DFT results

Compound  Space group  Functional  Total magnetic moment per atom [μB/atom]
Cs4P2Se9  C2/c  DFT-r2SCAN  0.0